{"formula": "Ac3 Pu1 Rb3 S8", "sg": "R-3m, No. 166", "xc": "r2SCAN+rVV10", "local magnetic moment on Pu [Bohr magnetons]": 4.02}
{"formula": "Au5 In4 Mg1", "sg": "P1, No. 1", "xc": "r2SCAN", "heat of formation [eV/atom]": -0.3}
{"formula": "Cu1 Zn3", "sg": "P63/mmc, No. 194", "xc": "r2SCAN", "free-carrier plasma frequency [eV]": 9.08, "rms electron group velocity at EF [×10⁵ m/s]": 14.1, "electrical resistivity times electron MFP [×10⁻¹⁶ Ω m²]": 8.58, "ħω_p,min [eV]": 8.95, "largest principal plasma frequency [eV]": 9.15, "ρ × λ (best axis) [×10⁻¹⁶ Ω m²]": 8.49}
{"formula": "CuZn(SeO3)2", "sg": "P21/c", "xc": "r2SCAN+SOC", "spin magnetization [T]": 0.10}
{"formula": "MnCo5", "sg": "P4/mmm", "xc": "r2SCAN", "mean Bader basin volume V_Bader of Mn [Å3]": 11.0, "mean Bader basin volume V_Bader of Co [Å3]": 11.4}
{"formula": "Al1 Ce1 K2 O12 Si4", "sg": "C2/c, No. 15", "xc": "r2SCAN+U", "electron density-of-states effective mass [m₀]": 12, "CB effective density of states at room temperature [cm^-3]": 1e+21, "energy separation to the next conduction band of the same spin [eV]": 0.00, "energy of the opposite-spin conduction band minimum above the CBM [eV]": 0.05, "hole DOS mass mdh [m₀]": 14, "hole effective density of states (Nv) at room temperature [cm^-3]": 1.3e+21}
{"formula": "RbTlCl2", "sg": "P4/mmm", "xc": "r2SCAN+rVV10", "electron density-of-states effective mass [m₀]": 0.30, "CB effective density of states at room temperature [cm^-3]": 4.1e+18, "energy separation to the next conduction band [eV]": 1.62, "hole effective mass [m₀]": 0.52, "hole DOS mass mdh [m₀]": 0.50, "hole effective density of states (Nv) at room temperature [cm^-3]": 8.9e+18}
{"formula": "La4 Sb1 Se2 Te1", "sg": "Imma, No. 74", "xc": "r2SCAN+rVV10", "CIELAB lightness L*": 56, "a* coordinate in CIELAB color space": -6, "b*": -4, "C* (CIELAB color)": 7}
{"formula": "Cs1 I8 In2 Li1", "sg": "P-3, No. 147", "xc": "r2SCAN+rVV10", "distance between the nearest indium and iodine atoms [Å]": 2.73, "distance between the nearest lithium and iodine atoms [Å]": 2.96, "distance between the nearest cesium and iodine atoms [Å]": 4.22}
{"formula": "Ca1 Mn2 P2", "sg": "I4/mmm, No. 139", "xc": "HSE06", "computed direct gap Eg^dir [eV]": 1.23}
{"formula": "PZT 50/50", "sg": "Pm, No. 6", "xc": "r2SCAN+SOC", "spin-orbit-induced spin splitting in the valence band [meV]": 13, "valence-band spin-splitting coefficient α [eV Å]": 0.41, "magnitude of the conduction-band spin splitting [meV]": 11, "linear spin-splitting coefficient of the conduction band [eV Å]": 0.35}
{"formula": "Al1 Au2 Ba1 Se4", "sg": "I222, No. 23", "xc": "r2SCAN+rVV10", "DOS at EF with SOC [per eV per atom]": 0.32}
{"formula": "Ag1 Ga1 Ge2 Se6", "sg": "Cc, No. 9", "xc": "r2SCAN+rVV10", "mean energy of the filled germanium 4s states measured from the valence band edge [eV]": -9.58, "electron occupation of the 4p subshell per germanium atom": 2.3, "electron occupation of the 4p subshell per selenium atom": 4.4, "mean energy of the filled selenium 4p states measured from the valence band edge [eV]": -2.50}
{"formula": "As1 Ba4 O1 Sb1", "sg": "Cmcm, No. 63", "xc": "HSE06", "computed direct gap Eg^dir [eV]": 1.20, "computed band gap including spin-orbit coupling [eV]": 1.05, "computed Eg^dir (with SOC) [eV]": 1.05}
{"formula": "In1 Na2 Np1 S4", "sg": "P2/m, No. 10", "xc": "r2SCAN", "energy above the ground-state hull [meV per atom]": 43, "cohesive energy [eV/atom]": 4.06, "mass density [g/cm³]": 4.81, "heat of formation with spin-orbit effects included [eV/atom]": -1.430}
{"formula": "Mn3 S8 Ta2", "sg": "Pbam, No. 55", "xc": "HSE06", "computed band gap in one spin channel [eV]": 1.44}